| formula | space group | case | method | HSE06 exfoliation energy without dispersion correction [meV/Å^2] |
|---|---|---|---|---|
| Tl2CaSe2 | R-3m | scheme: MBD-FI, parts: layers | the tool for HSE06 with many-body dispersion | 2.4 |
| metaarsenic acid | P-1 | scheme: MBD, parts: layers | HSE06 without dispersion (on r²SCAN+D4's structures) | 22.6 |
| NaSnP | R3m | scheme: MBD-FI, parts: layers | HSE06 without dispersion (on r²SCAN+rVV10's structures) | 60.2 |
| 1T-silicon ditelluride | - | scheme: MBD-FI, parts: layers | HSE06 without dispersion (on r²SCAN+rVV10's structures) | -0.1 |
| Zr(CO₃)(OH)₂ | P2₁ | scheme: MBD-FI, parts: layers | HSE06 without dispersion (on r²SCAN+rVV10's structures) | 58.2 |
| BeSnF₄ | R3 | scheme: MBD-FI, parts: layers | HSE06 without dispersion (on r²SCAN+rVV10's structures) | 60.5 |
| MoTe2 | P21/m | scheme: MBD-FI, parts: layers | HSE06 without dispersion (on r²SCAN+D4's structures) | -0.8 |
| NbPdTe₅ | Cmcm | scheme: MBD-FI, parts: layers | HSE06 without dispersion (on r²SCAN+rVV10's structures) | 3.7 |
| Li3Zr2Ir4Te12 | P2/m | scheme: MBD-FI, parts: layers | HSE06 without dispersion (on r²SCAN+D4's structures) | 11.3 |
| Zn(NH₂)F | Pmm2 | scheme: MBD-FI, parts: layers | HSE06 without dispersion (on r²SCAN+rVV10's structures) | 21.0 |